GGA-PBEsol predicts that polar orthorhombic HfO$_2$ (space group 29) with a cation-site Ti fraction of 6.25% ((111) film, -3% biaxial strain, one Hf$_{30}$Ti$_2$O$_{64}$ SQS) (remark: not checked against measurements) has a calculated bandgap (counting any defect levels) of 3.05 eV. r2SCAN+rVV10 predicts that Li on W's site in 2H-WSe2 in P63/mmc has a lithium Bader net charge at a total defect charge of 0 of 0.87 e, a lithium Bader net charge at a total defect charge of -1 of 0.87 e and a lithium Bader net charge at a total defect charge of -2 of 0.87 e. r2SCAN+rVV10 predicts that WCl$_6$ on clean Cu(111) (adsorbed as the whole molecule, 1.14 per square nanometre) has an E$_{def}$(surface) of 0.06 eV, an adsorbate distortion energy of 0.61 eV, an interaction energy between the distorted adsorbate and distorted surface of -3.07 eV and a ΔE$_c$,nl on adsorption (nonlocal dispersion term) of -0.61 eV. r2SCAN+rVV10 gives Ir_6 adsorbed on pristine β-Mo$_2$N(001) (most stable configuration found, no reaction with the surface) (remark: this method missed its lab check; rests on an intact structure that is metastable against reacting with the surface; the slab's magnetism may be an artefact; the flat form isn't level) an island binding energy per atom with respect to well-separated adatoms (> 0 if bound) of 0.30 eV, a ΔE for detaching one adatom to infinite separation on the surface of 0.71 eV, a per-atom energy with the bulk metal as zero of 0.87 eV, a cohesive energy per atom of the adsorbed cluster, including its bonding to the surface, vs. free atoms (positive = bound) of 6.71 eV, an E$_{frag}$ (4 + 2 atoms, fragments adsorbed) of 1.96 eV and an E$_{frag}$ (3 + 3 atoms, fragments adsorbed) of 1.68 eV. DD-r2SCAN predicts that a defect pair of H in an interstitial position and As substituting for N in wurtzite gallium nitride in P6$_3$mc (energetically preferred configuration in each charge state) (remark: not checked against measurements) has a (+1/-1) level relative to the valence band maximum of 2.87 eV, a rate of change with pressure of E$_T$ − E$_V$ for the (+1/-1) level of -3 meV/GPa and a rate of change with pressure of E$_C$ − E$_T$ for the (+1/-1) level of 41 meV/GPa. scalar-relativistic r2SCAN predicts that a two-atom system of uncharged B and In in free space (boron projectile, indium target at rest, energies in the laboratory system, classical scattering by the repulsive branch of the lowest state identified) (remark: not checked against measurements) has a nuclear stopping cross section at 109 eV of 44.1 eV Å², a nuclear stopping cross section at 328 eV of 74.5 eV Å², a nuclear stopping cross section at 1094 eV of 116 eV Å² and a nuclear stopping cross section at 3282 eV of 147 eV Å². r2SCAN + T-matrix and Boltzmann transport predicts that a substitutional Re dopant in diamond-cubic germanium (defect charge -1, concentration 1e20 cm⁻³, carrier-phonon scattering not included) (remark: this method missed its lab check on dopants that give free carriers) has a lattice contribution to thermal conductivity at 300 K including boundary scattering with L$_b$ = 20 nm of 6.92 W/(m·K), a lattice contribution to thermal conductivity at 300 K including boundary scattering with L$_b$ = 100 nm of 13.3 W/(m·K) and a lattice contribution to thermal conductivity at 300 K including boundary scattering with L$_b$ = 1000 nm of 22.3 W/(m·K). r2SCAN+rVV10 predicts that an M-phase (P21/c) Hf$_{0.5}$Zr$_{0.5}$O$_2$ (111) film with 5 layers of metal ions and vacuum on both sides (1×2 slab model, Hf and Zr on alternating atomic planes, nothing adsorbed) (remark: not checked against measurements) has a distance between cation planes 1 and 2, counting inward from the surface (average of top and bottom faces) of 2.818 angstrom and a distance between cation planes 2 and 3, counting inward from the surface (average of top and bottom faces) of 2.830 angstrom. optB88-vdW//rev-vdW-DF2 gives the reaction Ni(CH3)Cl* → NiCl* + CH3* on Al/Ni-terminated NiAl(110) (remark: the same calculation in rev-vdW-DF2 missed its lab check) an activation barrier relative to the adsorbed reactant of 0.61 eV. PBEsol on rescaled r2SCAN geometries gives an extra H atom in amorphous WN (mean over cells, most stable site half filled in equilibrium with ideal H2 gas) (remark: not checked against measurements; a learned potential made the glass) a lg(p$_{gas}$/bar) at 25 °C of -3.5, a lg(p$_{gas}$/bar) at 100 °C of -1.4 and a lg(p$_{gas}$/bar) at 400 °C of 2.4. r2SCAN on HSE06 geometries gives Sb on Si's site next to a vacancy of Si in diamond cubic Si in Fd-3m (charge 0, spin 1/2, about Cs symmetry, nucleus: Sb with 3 Si at 2.57 to 2.59 Å, part of the defect, 3.58 Å from the atom with the most spin) (remark: the ground state is unsure) a ¹²¹Sb NQCC of 188 MHz and an integrated spin magnetization in the atom's Voronoi volume of 0.018 electrons. r²SCAN gives a defect pair of H in an interstitial position and Ga substituting for Al in corundum (alumina) (defect charge of -1) (remark: such values missed their lab check, which had only other elements) an Al 2p binding energy shift relative to defect-free bulk in the initial-state approximation (single atom 2.5 Å from the defect centre) of -0.16 eV, an Al 2p binding energy shift relative to defect-free bulk in the initial-state approximation (single atom 2.9 Å from the defect centre) of -0.34 eV, an average change in aluminum 2p binding energy from its perfect-crystal value for 3 atoms 3.0 Å from the defect center (initial-state approximation) of -0.32 eV and an Al 2p binding energy shift relative to defect-free bulk in the initial-state approximation (single atom 3.7 Å from the defect centre) of -0.50 eV. scalar-relativistic r2SCAN gives an isolated pair of neutral Ru and I atoms (lowest electronic state found, the interaction energy over the bare nuclei's repulsion) (remark: not checked against measurements) a screening function χ at an internuclear separation of 1.4 Å of 0.00199, a screening function χ at an internuclear separation of 1.5 Å of 0.00135, a screening function χ at an internuclear separation of 1.6 Å of 0.000885, a screening function χ at an internuclear separation of 1.8 Å of 0.000302, a screening function χ at an internuclear separation of 2 Å of 3.96e-06 and a screening function χ at an internuclear separation of 2.2 Å of -0.000141. RPBE//rev-vdW-DF2 gives an adlayer of CN on Al-terminated Al3Ta(110) (1.4 nm² cell) (remark: not checked against measurements; the surface itself rearranges; at best metastable in rev-vdW-DF2; may be far too high, as forms that rebuild the surface were set aside) an average formation energy per adsorbate at a coverage of 9.3 nm⁻², relative to gas-phase CH$_4$, NH$_3$ and H$_2$ of 2.93 eV. rev-vdW-DF2 on r2SCAN+rVV10 geometries predicts that one H2O molecule in glassy Si$_4$O$_5$N$_2$ (remark: not checked against measurements; a learned potential made the glass; for the intact gas, which may also react with the glass; in some cells a lower path may be missing, or the top is approximate, as no saddle converged) has a gas permeation barrier, taken as the maximum insertion energy along the easiest path through the glass with respect to the free gas (median of 5 supercells) of 0.76 eV and a migration barrier from the lowest-energy site to the highest saddle point on the most favorable path through the glass, median across 5 simulation cells of 1.34 eV. PW6B95-D3(BJ)//ωB97X-D3(BJ) gives the gas-phase addition MoO2F2 + SiH4 → Mo(SiH3O)(OH)F2 (remark: not checked against measurements) an enthalpy change of the reaction at 298 K of -36.5 kJ/mol. optB88-vdW//rev-vdW-DF2 predicts that the surface reaction CH$_3$CHC_ads → CH$_2$CHC_ads + H_ads on Al$_3$Sc(111), Al/Sc termination (remark: the same calculation in rev-vdW-DF2 missed its lab check) has an activation barrier relative to the adsorbed reactant of 0.74 eV. B2GP-PLYP-D3(BJ)//ωB97X-D3(BJ) gives the reaction IrO$_2$H$_2$(g) + e⁻ → Ir(O)H$_2$(g) + O⁻(g) (remark: not checked against measurements) a thermodynamic threshold energy at 0 K of 3.61 eV. transition-state theory on optB88-vdW//r2SCAN+rVV10 predicts that the reaction pyridine → C5H4N* + H* (by C-H scission) on W (110), bare (1.13 nm² surface unit cell, gas-phase pressure of 10 Pa) (remark: r2SCAN+rVV10 missed its lab check on sticking probabilities) has an E$_a$(from adsorbed state, 250 °C) in the Arrhenius rate law of 0.64 eV, a log10 of the rate constant from the adsorbed state in s⁻¹ at 250 °C of 7.4, a base-10 logarithm of the reverse rate coefficient in s⁻¹ at 250 °C of 4.4 and a log10 of the reactive sticking probability at 250 °C of 0.0. scalar-relativistic Hartree-Fock predicts that a two-atom system of uncharged Be and Rh in free space (lowest electronic state found, relative to the separated-atom limit) (remark: not checked against measurements) has an interaction potential at an internuclear distance of 0.9 Å of 49.04 eV, an interaction potential at an internuclear distance of 1 Å of 30.18 eV, an interaction potential at an internuclear distance of 1.1 Å of 18.93 eV, an interaction potential at an internuclear distance of 1.2 Å of 11.64 eV, an interaction potential at an internuclear distance of 1.3 Å of 6.921 eV and an interaction potential at an internuclear distance of 1.4 Å of 4.009 eV. r2SCAN+rVV10 gives Al_5 cluster adsorbed on Ir(111) (lowest-energy non-flat-lying structure) a shortest Al-Al internuclear distance in the cluster of 2.52 angstrom, a minimum distance to surface Ir atoms of 2.39 angstrom, a m$_s$ of the cluster (Hirshfeld, net) of 0.0 Bohr magnetons and a metal–support adhesion energy of the whole cluster, with the free cluster held in its adsorbed shape (positive if bound) of 14.32 eV. r2SCAN on HSE06 geometries gives a nitrogen–boron divacancy in c-boron nitride (Q = -1, S = 1/2, point group ~Cs) a combined contribution of all boron atoms to the net spin magnetisation of -0.02 electrons and a combined contribution of all nitrogen atoms to the net spin magnetisation of 1.02 electrons. ωB97X-D3(BJ) gives gaseous CH3I (name: iodomethane) an E$_{ZPE}$ of 1.007 eV, a lowest harmonic vibrational frequency of 580 cm⁻¹ and a highest harmonic frequency of 3224 cm⁻¹. r2SCAN on r2SCAN+rVV10 geometries gives Mg in place of Ti at the head-to-tail 90° domain wall on (101) in tetragonal PbTiO3 (charge -2, defect at (0.5, 0.5, 0.5) of the non-polar parent's cell, one defect per 89 Å² of wall) (remark: not checked against measurements; the periodic cell distorts the wall's potential step; uncorrected for its images' field, which can attract the wall) a defect–wall interaction energy, with attraction counted as positive of 0.155 eV and a magnitude of ΔE between the domains on either side of the wall of 0.000 eV.